DFT results

1. BaZnGa<sub>2</sub>Ge [F222], F222 ordering: PBEsol formation energy per atom -0.40 eV/atom
2. Ga<sub>6</sub>N<sub>2</sub>P<sub>3</sub>As [P3m1]: r²SCAN formation energy per atom -0.31 eV/atom
3. AuSnP [C2]: SevenNet-0 (machine-learned potential) (remark: doubtful: it relaxed to a cell whose proportions differ from the given one's by over 8%) formation energy per atom -0.12 eV/atom
4. Zr2Ni12Si7 [P-3]: MACE-MPA-0 (machine-learned potential) formation energy per atom -0.66 eV/atom